Calculated properties

Calculations on a Ga atom (bonded to 4 O; 2.77 Å from the defect) at an O vacancy holding one H (charge +1; as H on metal; the missing O was bonded to 1 In, 1 Ga and 1 Zn; nearest metals In at 1.7 Å, Ga at 2.1 Å, Zn at 2.2 Å, Zn at 2.8 Å and Ga at 3.0 Å) in amorphous InGaZnO4 (cooled at 3 K/ps) with DFT (r2SCAN) (remark: not checked against measurements; a learned potential made the glass; without the cell's charged background, about 0.2 eV higher per unit of positive charge; with the core hole its sign may differ) yield an initial-state contribution to the Ga 1s binding energy shift from the average over Ga atoms in the defect-free film of 0.31 eV and a Ga 1s binding energy shift without final-state effects, relative to the same atom in the absence of the defect of 0.04 eV.